Calculated properties

## Br6 Na2 Ru1 (space group Fm-3m, No. 225)
DFT (LDA) results
remark: doubtful: it includes the strain energy of another functional's geometry
formation energy: -1.02 eV/atom

## ordered Mg2Sn0.25Ge0.75 (space group Pm-3m, No. 221)
DFT-PBEsol results
density: 3.276 g/cm³
mean distance to the nearest neighbour: 2.784 Å
lattice constant a: 6.457 Å
mean distance from Ge to its 8 nearest neighbours: 2.778 Å
mean distance from Sn to its 8 nearest neighbours: 2.851 Å

## HgZnSe2 (space group P-4m2)
PET-MAD-S 1.6+D3(BJ) (machine-learned potential) results
lowest optical phonon at the zone centre (negative if imaginary): 28.61 cm⁻¹
mean lattice thermal conductivity at 300 K: 1.605 W/(m K)
lattice thermal conductivity across the c axis at 300 K: 1.895 W/(m K)
lattice thermal conductivity along the c axis at 300 K: 1.024 W/(m K)
mean lattice thermal conductivity at 300 K with a single isotope of each element: 1.617 W/(m K)

## Mo2 S5 Te1 W1 (space group Cm, No. 8)
HSE06+D3(BJ) results
electron effective mass: 0.49 m_e